With PBEsol, we obtain for Nb at the vanadium position in VCr2O6 (space group P42/mnm, No. 136) (sublattice concentration 1/4) a substitutional energy of -1.09 eV.

Calculations on CoCu5 (space group P-3m1, No. 164) with PBEsol yield a N(E) within ~0.4 eV of EF of 0.534 states/eV per atom, a spin polarization P close to the Fermi level of -40.41 % and a maximum spin magnetic moment on a single atom of 1.607 μB.

With PBEsol, we obtain for PbSi3Sn4 (space group Cm, No. 8) a volume of 29.4 Å^3/atom.

In the lab, ZrO2 (phase not stated) shows a mean surface energy of 0.6 J/m². With revPBE, we obtain for the (0 1 0) surface of zirconium dioxide (space group Pca21, No. 29) (15.3 Å thin film) (remark: doubtful: it includes the strain energy of another functional's geometry) an E_surf of 1.41 J m⁻².

Calculations on the (100) surface of Fe3Co (space group Pmma) (4.0 Å film) with LDA yield a vacuum work function of 4.79 eV.

Calculations on a (001) film of SiO2 (about 9 Å thick, with S for the outermost O) with PBEsol (remark: doubtful) yield a distance between the outermost atomic planes of 9.360 Å.

Calculations on trirutile MgBi2O6 with r2SCAN yield a ΔHf of -1.39 eV/atom.

With WC, we obtain for a 2D sheet of WSSe (space group P-3m1, No. 164) (1L) (remark: doubtful) an electron band mass of 0.68 m_e.

Calculations on the (1 0 0) surface of epsilon-Au3In (7.1 Å thin film) with PET-OMat-S (machine-learned potential) yield an E_surf of 0.54 J m⁻².

Calculations on Bi at the Ta position in TaMoS3Te (space group P3m1, No. 156) (sublattice concentration 1/4) with PBE+D3(BJ) yield a N(E) within ~0.4 eV of EF of 0.231 states/eV per atom.

With PBEsol+U, we obtain for the (100) surface of CuAlO2 (space group Pna21) (13.0 Å film) (remark: doubtful: it includes the strain energy of another functional's geometry) an E_surf of 1.66 J m⁻².

Calculations on a neutral F interstitial defect in germanium(IV) nitride (space group I-43d, No. 220) (supercell of 28 atoms) with rSCAN yield a cell spin magnetic moment of 1 μB and a maximum spin magnetic moment on a single atom of 0.102 μB.

Calculations on the (11-20) surface of CoAgCu2 (space group P-6m2, No. 187) (5.2 Å thin film) with PBEsol yield a ⟨dNN⟩ of 2.421 Å, a geometric slab thickness excluding atomic radii of 4.364 Å and a minimum nearest-neighbour distance of 2.225 Å.

Calculations on the (0 1 0) surface of Ti2SiTe6 (space group C2/m, No. 12) (3.6 Å thin film) with PBE yield an E_surf of 0.17 J m⁻².

Calculations on the (001) surface of RhSn (space group P213) (5.1 Å film) with PW91 yield a N(E) within ~0.2 eV of EF of 0.532 states/eV per atom.

With SCAN, we obtain for InGaAl2O6 (space group Cm, No. 8) (remark: doubtful: it includes the strain energy of another functional's geometry) a mixing energy relative to GaAlO3 and InAlO3 in the Cm structure of -30.65 meV atom⁻¹.

With PBE, we obtain for Al3Si (space group P63/mmc, No. 194) a volume of 16.1 Å^3/atom.

Calculations on a 2D sheet of MoSTe (space group P3m1, No. 156) (3 layers thick) with r2SCAN+rVV10 (remark: doubtful) yield a N(E) within ~0.2 eV of EF of 0.104 states/eV per atom.

With r2SCAN+D3(BJ), we obtain for a neutral W antisite on the Ti site (site 2 of 2) in Ti3WSi8 (space group C2, No. 5) (relative to the pure elements, supercell of 36 atoms) (remark: doubtful: it includes the strain energy of another functional's geometry) a formation enthalpy of 2.18 eV.

Calculations on the (11-20) surface of ordered Mg0.5Zn0.5O (space group P3m1, No. 156) (9.8 Å thin film) with PBE+D3 yield an ionisation energy of 5.69 eV.

With r2SCAN+D4, we obtain for the (1 0 1) surface of body-centered tetragonal carbon (H-terminated 10.8 Å slab) (remark: doubtful: it includes the strain energy of another functional's geometry) an excess energy per unit surface area vs. the bulk and free H2 molecules of -0.477 J m⁻².

Calculations on the (1 1 0) surface of TiNiCuZn (space group P4mm, No. 99) (4.3 Å thin film) with PBEsol yield a vacuum work function of 4.33 eV.

Calculations on Ni at the Pt position in PtHg4 (space group Im-3m, No. 229) (sublattice concentration 1/5) with PBE (remark: doubtful: it includes the strain energy of another functional's geometry) yield a substitutional energy of 0.74 eV.

With PBE, we obtain for the (100) surface of D022 TiAl3 (space group I4/mmm) (5.7 Å film) (remark: doubtful: it includes the strain energy of another functional's geometry) an E_surf of 1.80 J m⁻².

With PBEsol, we obtain for the (1 1 0) surface of NiCu (space group Pm-3m, No. 221) (11.8 Å thin film) (remark: doubtful) a N(E) within ~0.2 eV of EF of 1.306 states/eV per atom and a spin polarization P close to the Fermi level of -57.68 %.

Calculations on TiNb2MoN4 (space group P-6m2) with PBE yield a ΔHf of -0.97 eV/atom.

Calculations on a neutral Al vacancy defect (site 2 of 2) in InGa3Al2P6 (space group P1, No. 1) (supercell of 24 atoms) with PBEsol+D3 yield a calculated largest energy gap near the Fermi level of 1.011 eV and a calculated HOMO-LUMO gap of 0.000 eV.

Calculations on a 2D sheet of ZrSn3S8 (space group C2/m, No. 12) (2 layers thick) with PBE0@PBE yield a conduction band minimum below the vacuum level of 5.13 eV.

With PBE, we obtain for the (100) surface of ZrCuSiAs (space group P4/nmm) (5.5 Å film) a vacuum work function of 4.56 eV.

Calculations on ordered Sc0.5In0.5N (space group R-3m, No. 166) with PBEsol yield a lowest optical phonon frequency at Γ (imaginary shown as negative) of 133.2 1/cm.

Calculations on the (11-20) surface of GdLaO3 (space group P3m1) (5.7 Å film) with PBEsol yield a maximum spin magnetic moment on a single atom of 6.773 μB.

Calculations on a film with its surfaces parallel to the (100) planes of LiAl3 (~10 Å thick, outermost Al replaced by In) with PBE yield a vacuum work function of 4.05 eV.